Computed values

formula	space group	functional	remark	highest Γ-point phonon frequency [cm⁻¹]
SmCoGe	Pnma, no. 62	MACE-MPA-0 (machine-learned potential)	without LO-TO splitting	225